Simulation summary

[r2SCAN] a-In2O3, O atom (bonded to 4 In at 2.11 to 2.29 Å), defect-free quenched configuration #3 (remark: such values missed their lab check; a learned potential made the glass; the sign means little, as η is near 1): C_Q(¹⁷O) = 2.86 MHz, quadrupole asymmetry parameter η = 0.95
[r2SCAN+rVV10] a-Si3N4 with 4.3 F/nm² and 4.3 NH/nm², reaction F* + RuO4 → RuO4F* (bound by one of its O in the place of that F), 1.16 nm² periodic slab model (remark: one patch of a glass that a learned potential made; the slab has a lower form): Ru–F separation at the saddle point for the bond that forms = 2.09 Å, O–Si separation at the saddle point for the bond that forms = 1.67 Å, dTS(F–Si) of the bond cleaved in the reaction = 2.29 Å, lower limit of the transition-state imaginary frequency = 60 cm^-1
[LAK + defect scattering theory] CoSi2 [Fm-3m], magnesium at the cobalt position (remark: not checked against measurements): residual resistivity increase per at.% of defects, dilute limit = 13.4 μΩ cm per at.%
[HSE06 (relaxed in HSE06)] an interstitial N2 molecule in amorphous In-Zn oxide (In:Zn = 1:2), at a site beside a void where it rests at charge 0 as an N2 molecule, with N bonded to In at 2.40 Å, and N bonded to Zn at 2.35 Å, Fermi level at the conduction band minimum, against N2 gas (remark: a learned potential made the glass; not checked against measurements; without dispersion; one site in one model): E_f (q = 0) = 1.65 eV
[r2SCAN-D4/SMD//B3LYP-D4 with no outer waters] aqueous conversion of [Ru(C6H5O)(H2O)5]²⁺ (octahedral, doublet, ligand bound by 1 phenolic O) to [Ru(C6H6O)(OH)(H2O)4]²⁺ (octahedral, doublet, ligand bound by 1 phenolic OH), balanced by liquid water; ligand, in any protonation state: phenolate (remark: not checked against measurements): standard ΔG at 25 °C = 36.7 kJ mol⁻¹
[ωB97M-V/SMD//B3LYP-D4] the aqueous cleavage of the Al-O bond of [Al(OH)3-OSi(OH)3]⁻ (a cluster model of a silicate of Al) by H3PO4, 3 further explicit waters, etchant at 1 mol/L, an alternative to the lowest path found, a path on which the metal first binds the new group (remark: this method missed its lab check; the metal has fewer neighbors than in many solids, so may react far more easily than its film; the metal may hold too few waters; ωB97M-V's barriers on metals are below measured ones; forms with a further bridge, which can be much lower, were left out): Gibbs free energy barrier at 25 °C (largest rise from the reactants or any preceding minimum) = 44.1 kJ mol⁻¹
[harmonic transition-state theory on RPBE//rev-vdW-DF2] HCN_ad → CN_ad + H_ad on IrSi (011) (Si-terminated, axes b < a < c): base-10 logarithm of the forward reaction rate constant in s⁻¹ at 200 °C = 3.4, base-10 logarithm of the forward reaction rate constant in s⁻¹ at 300 °C = 5.2, base-10 logarithm of the forward reaction rate constant in s⁻¹ at 400 °C = 6.4, 300 °C reverse rate constant per site at unit coverages, log10(k/s⁻¹) = 4.9, log10 of the reactive uptake coefficient per gas-surface collision at T = 300 °C = -6.3
[r2SCAN] low-density a-InGaZnO4 (ρ = 5.24 g/cm³), Zn atom (neighbours O at 1.84, 1.86 and 1.87 Å; nearest metal Ga at 3.04 Å; 2.29 Å from the defect) at an O vacancy (charge +2; the missing O was bonded to 1 In and 3 Zn; nearest metals In at 2.2 Å, Zn at 2.3 Å, Zn at 2.4 Å, Zn at 2.5 Å and Ga at 3.6 Å) (remark: such values missed their lab check; a learned potential made the glass; includes a lasting rearrangement of the glass): C_Q (e²qQ/h) of ⁶⁷Zn = 57.5 MHz, quadrupole asymmetry parameter η = 0.11
[PBEsol] lanthanum- and gallium-doped Pca2_1 Hf0.5Zr0.5O2 with the two dopants on 3.12% and 3.12% of the cation sites respectively and 1.56% of the O sites vacant for charge compensation, zero stress, one Hf15Zr15LaGaO63 special quasirandom structure (SQS): mean strain-clamped static permittivity, electronic plus ionic = 24.6, static relative permittivity εr along the long axis a at constant strain = 22.2, clamped static relative permittivity along b = 25.9, static dielectric constant along the polar c axis at fixed strain = 25.6
[HSE06 (relaxed in HSE06)] interstitial O in amorphous Ga-Zn oxide (Ga:Zn = 1:2), at a site where it rests at charge 0 as a peroxide ion, with O bonded to Zn at 1.97 Å, Ga at 2.21 Å, Zn at 2.24 Å, and O bonded to Zn at 1.93 Å, Zn at 2.00 Å, Fermi level at the conduction band minimum, against ½O2 (remark: a learned potential made the glass; not checked against measurements, and a related check on crystals missed; one site in one model; includes a lasting rearrangement of the glass): E_f (q = -2) = -1.34 eV
[scalar-relativistic r2SCAN] Si–Nb pair (neutral atoms, isolated), lowest-energy electronic solution found, classical scattering integral over the repulsive part of the pair potential, energy as ECM (remark: not checked against measurements): transport cross section at 100 eV = 3.79 Å², transport cross section at 300 eV = 2.26 Å², transport cross section at 1000 eV = 1.09 Å², transport cross section at 3000 eV = 0.519 Å²
[transition-state theory on optB88-vdW//r2SCAN+rVV10] a-Si2N2O with NH2, OH and NH surface densities of 1.7, 3.4 and 3.4 nm⁻², reaction N-H* + PH2(tBu) → N-PH2* + isobutane (PH2(tBu) = (tert-butyl)phosphine), supercell area 1.18 nm², p_gas = 10 Pa (remark: r2SCAN+rVV10 missed its lab check on sticking probabilities; its edge-sharing tetrahedra may be unusually reactive; one patch of a glass that a learned potential made; the slab has a lower form; with estimated vibrations): log10[k(250 °C)/s⁻¹] for the adsorbed precursor state reacting = -17.7
[ωB97X-D3(BJ)] gaseous GaH3(PH3)⁺, doublet, in loosely held pieces, cation of: trihydrido(phosphine)gallium: Hirshfeld charge q(Ga) = 0.46 e, spin population (Hirshfeld) of the gallium atom = 0.71
[r2SCAN] amorphous In-Ga-Zn oxide (In:Ga:Zn = 1:1:2), O atom (bonded to 1 In, 1 Ga and 2 Zn; 3.21 Å from the defect) at an O vacancy (charge +2; the missing O was bonded to 2 In and 2 Zn; nearest metals In at 2.0 Å, Zn at 2.4 Å, In at 2.5 Å, Zn at 3.2 Å and Zn at 3.3 Å) (remark: not checked against measurements; a learned potential made the glass; includes a lasting rearrangement of the glass; without the cell's charged background, about 0.2 eV higher per unit of positive charge; with the core hole its sign may differ): initial-state O 1s core-level binding energy shift relative to the O average in the defect-free film = 0.85 eV, initial-state O 1s core-level binding energy shift relative to the same atom in the defect-free structure = 0.47 eV
[a mean-field microkinetic model on optB88-vdW//rev-vdW-DF2 (worse than guessing on published processes)] thermal ALD of TaSi2 on Si-terminated TaSi2(10-12) from Ta(CH3)3Cl2, then SiCl4, then H2, doses: 10 Pa for 2 s then 100 Pa for 10 s then 100 Pa for 10 s, with 5 s purges (remark: this model missed its lab check; the model has no sink for the precursor's carbon, so any that stays limits growth; saturation is unsure, as dense layers rebuild the surface; etching, with solid TaC favoured; that may be false, as this functional puts deposition too far uphill; etching may be this functional's error): net number of Si atoms deposited per unit area per cycle at 400 °C = -4.8 atoms/nm², net number of Ta atoms deposited per unit area per cycle at 400 °C = -2.4 atoms/nm²
[r2SCAN with semicore states] amorphous 4:1:1 indium-gallium-zinc oxide, O atom (bonded to 2 In and 1 Ga at 1.95 to 2.21 Å), defect-free quenched configuration #1 (remark: such values missed their lab check; a learned potential made the glass; the sign means little, as η is near 1): C_Q(¹⁷O) = -3.45 MHz
[r2SCAN + Boltzmann transport with a constant relaxation time] BaRhIn2 [Cmcm], DFT-r2SCAN optimised structure, a0 < c0 < b0 (remark: this method missed its lab check on Hall coefficients for a constant mean free path): initial slope dρ_H/dB of the ordinary Hall resistivity for B ∥ a at 295 K (negative if electron-like) = -1.31 ×10⁻¹⁰ m³/C, ordinary Hall coefficient R0 at 295 K in a weak field parallel to b (negative for electron-like carriers) = 5.01 ×10⁻¹⁰ m³/C, initial slope dρ_H/dB of the ordinary Hall resistivity at 295 K for B ∥ c (negative if electron-like) = 2.46 ×10⁻¹⁰ m³/C, 295 K ordinary Hall coeff. (low field, avg. over directions, − for electrons, + for holes) = 2.05 ×10⁻¹⁰ m³/C
[HSE06 ΔSCF on r2SCAN+rVV10 geometries] a-SiO2 (4.1 Si-CH3/nm²), F atom (in a molecule with no bond to the surface; bonded to C; one of 6 alike) of intact adsorbed hexafluoroacetylacetone (enol), areal coverage of 0.69 per square nanometer (remark: its lab check passed, but had no case like this; one small patch, and a learned potential made the glass; at best metastable, as a reacted form is lower): F 1s binding energy (referenced to the vacuum level of the adsorbate-free surface, calibrated to one measured line) = 693.42 eV
[r2SCAN+rVV10] amorphous hydrogenated silicon carbonitride (a-SiCN:H) containing 39 at.% hydrogen (Si36N22C28H54 model), reaction Si-N + H2O → Si-OH + H-N of one molecule with one Si-N bond, at one 1.72 Å bond picked as typical, with the attacked Si bonded to 3 N and 1 C, and the leaving N to 1 H and 2 Si at angles of 118° and 128° to the bond, before the molecule comes (remark: the glass is a bond-switching model): net Bader charge of the silicon atom under attack = 3.05 e, leaving N Bader charge = -1.97 e
[ωB97M-V//ωB97X-D3(BJ)] gas-phase dissociative ionization e⁻ + ZrF3(NMe2) → ZrF2(NMe2)⁺ + F + 2 e⁻ (remark: not checked against measurements): thermochemical threshold Eth(0 K) = 13.33 eV
[optB88-vdW//rev-vdW-DF2] HfCl adsorbed on Hf/N-terminated HfN(100) (remark: the same calculation in rev-vdW-DF2 missed its lab check): formation energy, ΔE_form, using solid Hf, HCl gas and H2 gas as references = -0.98 eV
[PBE0-D3(BJ)//ωB97X-D3(BJ)] gaseous TaMe2⁻, triplet, anion of: dimethyltantalum (remark: the singlet is spin-contaminated, so the true gap is probably about twice this; a ground state's spin is unsure): ΔE_elec(singlet − triplet) = 0.21 eV
[r2SCAN+rVV10] bare AlN(10-10), etch step *AlCl2 + Cl2(g) → *AlCl2-Cl + Cl (on 1 Al and 1 N) (Cl2 splitting its Cl-Cl bond; once the site has reacted with 2 Cl2), 0.93 nm² cell: ZPVE correction to the adsorption energy before reaction = 0.03 eV
[HSE06 on r2SCAN geometries] amorphous In-Ga-Zn oxide (In:Ga:Zn = 1:4:1), O atom (bonded to 1 In and 2 Ga; 3.65 Å from the defect) at interstitial H (charge +1; as a hydroxyl; nearest metals Ga at 2.5 Å, In at 2.7 Å, Ga at 2.8 Å, In at 3.1 Å and Ga at 3.2 Å) (remark: such values missed their lab check; a learned potential made the glass): C_Q(¹⁷O) = 2.71 MHz